Crystal; Symmetry; Method; Result
monoclinic CsLi2(OH)3; P21/m, No. 11; DFT (r2SCAN); elastic constant (C46) 3.3 GPa
VPd2Ag; P4/mmm; DFT (r2SCAN); "elastic constant (C11) 243 GPa; elastic constant (C12) 64.9 GPa; elastic constant (C13) 124 GPa; elastic constant (C33) 195 GPa; elastic constant (C44) 72.7 GPa; elastic constant (C66) 24.3 GPa"